HSE06 ΔSCF on r2SCAN+rVV10 geometries run on hydroxylated m-HfO2(-111) termination (per nm²: 2.3 terminal OH, 2.3 μ-OH, 2.3 H2O), surface Hf atom (bonded to 6 O, and to S of the adsorbate; 1.9 Å below the adsorbate-free surface's top heavy atom) beside reacted H2S (split into SH (on Hf) and H (on O)), coverage 0.76 per nm² (remark: its lab check passed, but had no case like this; other products may be lower; less sure for a transition metal in a compound) finished: Hf 4f7/2 BE shift from the substrate signal = 0.17 eV